| formula | symmetry | system | functional | remark | net magnetization [μB/atom] |
|---|---|---|---|---|---|
| rhombohedral Zr3VTe8 | R-3m | two-dimensional crystal, thickness of 2 layers | r2SCAN | doubtful: the cells may be in different spin or electronic states, so their differences needn't come from the stated change | 0.14 |
| hexagonal RuCo3 | P-6m2 | - | PBEsol+SOC | - | 0.99 |
| tetragonal Co2Pt3Cu | P4/mmm | (1 1 0) facet, 7.6 Å slab | PBEsol | - | 0.83 |
| tetragonal SrCuCrAs2 | I-4m2 | - | r2SCAN | - | 0.60 |
| orthorhombic MnPdPt3Zn3 | Pmmm | - | PBEsol | - | 0.56 |
| tetragonal Sr2CoTcO6 | I4/m | (1 0 0) facet, 8.2 Å slab | PBEsol | not the ground state | 0.20 |
| tetragonal Co2CuAl3 | P4/mmm | (1 1 0) facet, 10.0 Å slab | PBEsol | - | 0.10 |
| tetragonal U2RhC2 | I4/mmm | (0 0 1) facet, 12.3 Å slab | mBEEF | - | 0.56 |
| orthorhombic LaCe2In2 | Imm2 | - | PBEsol | - | 0.26 |
| TiVCoAl | F-43m | - | r²SCAN+rVV10 | - | 0.75 |
| tetragonal RhPt2Zn | I4/mmm | (1 0 0) facet, 3.8 Å slab | PBEsol | - | 0.00 |
| triclinic MnSnSe4 | P-1 | - | r²SCAN+rVV10 | - | 0.49 |
| orthorhombic V2Ni3 | Cmcm | - | HSE06 | - | 0.69 |
| LaCoNiAs2 | I-4m2 | (100) surface, 8.1 Å film | HSE06 | - | 0.32 |
| Pd3Ni7 | C2/m | - | r2SCAN | - | 0.67 |
| monoclinic HfVSe4 | P2_1/m | two-dimensional crystal, thickness of 2 layers | r²SCAN+D3(BJ) | - | 0.19 |